Calculated properties

Q: What does r2SCAN meta-GGA give for Ta₈NiC₄S₈ (space group R-3m) (+1% isotropic strain within the (0001) plane) (remark: doubtful)?
A: The V/N is 15.5 Å3/atom.